Calculations on the (110) surface of LaNiCu2 [P-1] (12.1 Å film) with DFT-LDA yield a theoretical E_gap of 0.00 eV.